cubic indium sesquioxide, point defect La_In, +2 charge state, on the C2 indium site | PBEsol | lanthanum–oxygen distance for the 2 closest oxygen neighbors 2.31 angstrom | La–O distance (3rd to 4th nearest O atoms) 2.32 angstrom | 5th to 6th shortest La–O interatomic distance 2.34 angstrom